First-principles data

Within r2SCAN+U, MnNiLa₂O₆ (P2₁/c) is found to have a rigidity modulus of 82 GPa and a modulus of elasticity in tension of 211 GPa.

Ni6AlGe (Fm-3m) was studied in r2SCAN meta-GGA, where its magnetic moment equals 0.15 μ_B/atom.

Within r2SCAN meta-GGA, SnFeRh₂ (Fm-3m) is found to have a ρ_calc of 10.52 g cm⁻³, a formation energy with respect to competing phases of 53 meV per atom, an E_coh of 5.03 eV atom⁻¹ and a total DOS at the Fermi energy of 0.52 per eV per atom.

Within HSEsol, BiSn₈Mg₈Sb₁₅ (C2) is found to have a magnetic moment of 0.00 μ_B/atom.

Within r2SCAN+rVV10, PtMg₈Cu₁₆Ge₇Te₃₂ (I-42m) is found to have a B_0 of 53 GPa.

Experimentally, Sb2Se3 (Pnma) has a smallest direct gap of 1.22 eV. orthorhombic Sb2Se3 (Pnma) was studied in HSE06 hybrid DFT, where its computed lowest direct bandgap equals 1.44 eV.

Within DD-r2SCANH with spin-orbit coupling, Li7NbO6 (R3) is found to have a computed band-gap energy of 6.85 eV.

Within r2SCAN+rVV10, BeMgSi₂As₄ (I-4) is found to have a ρ_calc of 3.85 g cm⁻³, a formation energy with respect to competing phases of 47 meV per atom and an E_coh of 3.75 eV atom⁻¹.